* gas-phase reaction Ir2Cl6 → 2 IrCl3: rev-vdW-DF2//PBE0-D3(BJ) (remark: not checked against measurements; an entropy counts only the lowest spin's states; a ground state's spin is unsure) reaction enthalpy for dissociation at 298 K 253.7 kJ mol⁻¹
* near-interface oxygen vacancy in a-La2O3/a-SiO2, 1.2 Å into the amorphous SiO2 from interface 1, total charge +1, reaction: Si-H-Si → Si-Si + H on a nearby anion: r²SCAN + harmonic transition-state theory (remark: one path at one site in one model; an end point may not be fully relaxed; the path dips below its end; the products have a lower arrangement; only H's modes are counted; no tunnelling; not checked against measurements) k_r,H/k_r,D at 125 °C 3.4, k_r,H/k_r,D at 400 °C 2.1
* β-Si3N4(0001) with 6.0 NH2 and 6.0 NH per nm², etch step (*N)2(*NH)Si(SH) + HCl(g) → (*N)2(*NH)SiCl + H2S(g) (HCl replacing SH), 1.50 nm² cell: r²SCAN+rVV10 (remark: the saddle may be that of another motion) μ_⊥(TS) − μ_⊥(initial surface) per cell, positive toward the vacuum -0.92 e Å
* ditungsten nitride (space group I4_1/amd), freestanding nanowire (growth direction [100], diameter 0.8 nm), 18 atoms per unit cell, composition W12N6, T = 300 K, transport along the wire axis, projected onto atomic spheres: r2SCAN meta-GGA (remark: partly reconstructed from the ideal cut) fraction of the ballistic conductance carried by undercoordinated atoms 55.0 %
* Si0.5Ge0.5(100)-(2×1), with one H on each dimer atom, etch step (*Ge)SiF3 + HF(g) + H2O(g) → *GeH + H2O(g) + SiF4(g) (HF breaking the last Si-Ge back bond, with H2O as the proton's relay; once the site has reacted with 2 HF), site with one Si atom initially bonded to three F (1.58, 1.59, 1.59 Å) and one Ge (2.37 Å), 1.22 nm² surface cell: r²SCAN+rVV10 (remark: one random arrangement of the alloy) r(Si-F) at the TS, bond formed 1.66 Å, r(O-H) at the TS, bond formed 1.01 Å, r(Ge-H) at the TS, bond formed 3.83 Å, interatomic F-H distance in the activated complex (bond cleaved by the reaction) 1.50 Å, interatomic O-H distance in the activated complex (bond cleaved by the reaction) 1.00 Å, interatomic Si-Ge distance in the activated complex (bond cleaved by the reaction) 2.68 Å
* amorphous In-Ga-Zn oxide (In:Ga:Zn = 2:1:3), In atom (with a share of the trapped electrons; neighbours O at 2.20, 2.23, 2.26 and 2.45 Å; nearest metal Zn at 2.65 Å; 3.23 Å from the defect) at interstitial H (charge -1; as a hydroxyl; nearest metals Zn at 2.5 Å, Zn at 2.6 Å, In at 2.8 Å, Ga at 3.0 Å and In at 3.2 Å): r²SCAN ΔSCF (remark: not checked against measurements; a learned potential made the glass; it may ionize in a larger cell; metals trap two of the electrons, and in HSE06 such forms are almost never as stable as charge +1; includes a lasting rearrangement of the glass; without the cell's charged background, about 0.2 eV higher per unit of positive charge) In 3d chemical shift in binding energy, referenced to the average of all In sites in the defect-free film -0.63 eV
* monoclinic zirconia, Ca on the Zr site neighboring Cl on the O site (Ca_Zr–Cl_O), charge -2, spin 1/2, on the O site with 3 Zr at a mean 2.09 Å, about C1 symmetry, nucleus: Cl with 2 Zr at 2.44 to 2.47 Å, 3 O at 2.62 to 2.78 Å and 1 Ca at 2.66 Å, part of the defect, 2.47 Å from the atom with the most spin: DD-PBE0 on HSE06 geometries ³⁵Cl nuclear quadrupole coupling constant e²qQ/h -13.0 MHz, Voronoi spin population of the atom 0.013 electrons
* TiO2 glass, reaction Ti-O + HBr → Ti-Br + H-O of one molecule with one Ti-O bond, a single typical 1.74 Å bond between the attacked Ti (bound to 6 O) and the leaving O (bound to 2 Ti, bond angle 165°): r²SCAN+rVV10 (remark: a learned potential made the glass; other bonds change too; the molecule splits at another bond first; the attacked bond doesn't fully break) zero-point vibrational energy correction to the reaction energy (isolated molecule and bare glass as reactants) 0.19 eV
* 6-cation-layer free-standing (0001) slab of hexagonal wurtzite GaN (P63mc), (2×2) surface cell of 35 Å², Cl⁻ added to the positive face and H⁺ to the negative face, 1 of each: r²SCAN+rVV10 (remark: not checked against measurements; unsure, as the film's gap is nearly or fully closed in r2SCAN+rVV10; only metastable; rough) ΔE(S→T) -0.5 eV
* polar orthorhombic Hf0.5Zr0.5O2 (space group 29) with cation-site Ca at 6.25% and compensating O vacancies on 3.12% of the O sublattice, epitaxial constraint: polar phase (111), biaxial strain -2%, orientation of lowest energy for this phase, 1 SQS, Hf15Zr15Ca2O62: r2SCAN meta-GGA (remark: not checked against measurements) ΔE vs. polar Pca21 film 0.0 meV per formula unit
* 1L-In2Te3 (α-In2Se3 type), coherent polarization reversal at fixed lattice: DFT-LDA (remark: not checked against measurements; the gap closes away from the polar form, so it's sensitive to the k-mesh) ferroelectric switching energy barrier 42.06 meV per 5-atom cell
* free-standing 6-cation-layer film of hexagonal P-3m1 La2O3 with (0001) faces, indexed on a 3.9 × 3.9 × 6.1 Å cell, 2×2 cell, bare, 1 Al for La per 53 Å² cell, dopants in the middle layers: r²SCAN+rVV10 (remark: not checked against measurements) solution energy (taking up corundum and giving off hexagonal La2O3) 1.449 eV per Al, magnitude of the doping-induced change in the vacuum-level step 0.56 eV
* hydroxyl-terminated wurtzite ZnO(0001) with bridging OH at a surface density of 5.6 nm⁻², C atom (in C3H9O3Sn; bonded to 3 H and O; one of 3 alike) of the adsorbed product of the step O-H* + Sn(OMe)4 → O-Sn(OMe)3* + MeOH, adsorbate coverage of 0.92 per nm²: r²SCAN ΔSCF on r²SCAN+rVV10 geometries (remark: not checked against measurements; the slab has an unscreened polarization field; the product may have lower forms) core-level C 1s binding-energy shift (relative to C bonded to 3 H and O in gaseous Sn(OMe)4) -2.58 eV, initial-state part of the C 1s shift (relative to C bonded to 3 H and O in gaseous Sn(OMe)4) -1.26 eV, final-state (screening) part of the C 1s shift (relative to C bonded to 3 H and O in gaseous Sn(OMe)4) -1.32 eV
* vapor-phase ligand metathesis of ReF6 with Al(CH3)2Cl giving ReClF5 and Al(CH3)2F: PW6B95-D3(BJ)//ωB97X-D3(BJ) (remark: not checked against measurements; strong spin-orbit coupling is left out) ΔH≠ at T = 298 K, doublet spin surface, step 1 of 2, relative to separated reactants -5.0 kJ mol⁻¹
* α-Al2O3(0001) with mixed termination after chlorination, 5.1 terminal Cl and 5.1 bridging OH per square nanometre, surface Al atom (bonded to 5 O; 4.1 Å below the adsorbate-free surface's top heavy atom) beside the adsorbed product of the step O-H* + SiH(NMe2)3 → O-SiH(NMe2)2* + HNMe2, adsorbate coverage of 0.73 per nm²: r²SCAN+rVV10 (remark: the product may have lower forms) d_min(Al–O) 1.80 Å, distance from Al to its farthest bonded O neighbor 1.88 Å
* gaseous PHBr, name: bromohydridophosphorus: G0W0@ωB97X-D3(BJ)//ωB97X-D3(BJ) (remark: not checked against measurements) negative of the energy of occupied level 7 relative to vacuum, counted from the highest, degenerate levels grouped 14.0 eV, negative of the energy of occupied level 8 relative to vacuum, counted from the highest, degenerate levels grouped 19.2 eV, negative of the energy of occupied level 9 relative to vacuum, counted from the highest, degenerate levels grouped 20.0 eV, negative of the energy of occupied level 10 relative to vacuum, counted from the highest, degenerate levels grouped 25.1 eV
* an extra Y atom in fluorosilicate glass (SiOF) with 7% F, Fermi level at mid-gap: DD-PBE0 on r²SCAN geometries (remark: not checked against measurements; the glass is a bond-switching model) energetically favoured charge state 1 e
* reaction Mo((CH3)3CN)2(N(CH3)2)2* → Mo((CH3)3CN)2(CH3NCH2)(N(CH3)2)* + H* on Mo(321) precovered with 16.2 B per nm², periodic surface cell of 1.67 square nanometres: optB88-vdW//rev-vdW-DF2 (remark: the same calculation in rev-vdW-DF2 missed its lab check on clean surfaces' barriers; an adsorbed state may be short-lived; the barrier may be far too high, as the path may not begin at the reactant's lowest pose; only an estimate, as no saddle converged) E_TS − E_IS, with the adsorbed reactant as initial state 1.57 eV
* CHC(CH)O adsorbed on Al/Ru-terminated RuAl(110): r²SCAN+rVV10//rev-vdW-DF2 (remark: the same calculation in rev-vdW-DF2 missed its lab check; the slab's lower magnetic state isn't used) formation energy referenced to gas-phase CH4, H2O and H2 3.91 eV
* the reaction AlH2(Me-amd)* → AlH2* + Me-amd* on Co(0001), Me-amd: N,N'-dimethylacetamidinate: optB88-vdW//rev-vdW-DF2 (remark: the same calculation in rev-vdW-DF2 missed its lab check; only an estimate, as no saddle converged; a reactant or product has no intact minimum; further bonds break past the saddle) E_TS − E_IS, with the adsorbed reactant as initial state 1.49 eV, transition-state energy referenced to the vapor-phase reactant -0.79 eV
* missing O atom near the interface of an Al2SiO5 film on GaN(0001), 0.8 Å into the amorphous Al2SiO5 from interface 1, the Ga face, (0001), of GaN against Al2SiO5, at a site bonded to 2 Al + 1 Ga, Fermi level at the VBM of GaN, against O2 molecules: r2SCAN meta-GGA (remark: one site in one model; not checked against measurements) ΔH_f (q = +1) 3.09 eV, ΔH_f (q = 0) 5.28 eV
* 4H-silicon carbide, Si antisite on the C site neighboring interstitial C (Si_C–C_i), 4H polytype, charge +1, spin 1/2, on the quasi-cubic site of C, about Cs symmetry, nucleus: Si with 1 C at 1.90 Å and 4 Si at 2.18 to 2.33 Å, part of the defect, 1.9 Å from the atom with the most spin: HSE06 hybrid DFT (remark: this charge is never the stable one; the isotropic part lacks core polarization) ²⁹Si isotropic hf coupling (A_xx + A_yy + A_zz)/3 24.5 MHz, ²⁹Si anisotropic hyperfine parameter b (with A∥ = a + 2b) -2.60 MHz
* a-InGaZnO4 at a low density of 4.75 g/cm³, hydroxyl's O at interstitial H (charge -1; with two electrons trapped on metals): r²SCAN ΔSCF (remark: a learned potential made the glass; some sites may ionize in a larger cell; some sites aren't minima in HSE06; some sites include a lasting rearrangement of the glass; most sites are probably less stable than at charge +1) 1σ width of the O 1s core-level shift (CLS) distribution for 34 sites 0.50 eV
* bcc W Σ5 (310)[001] symmetrical tilt grain boundary containing Cl, substitutional at W site, 6.3 solute atoms/nm²: PBEsol with spin–orbit coupling + Landauer transport (remark: the same calculation in r2SCAN missed its lab check on pure metals' clean boundaries; the solute changed the boundary's structure; may not be converged) segregation-induced change in GB specific resistance 1.05 fΩ m², specific resistance (resistance × area) 2.29 fΩ m², mean electron reflection probability 64.9 %, Landauer conductance per unit area 0.2833 ×10¹⁵ S/m²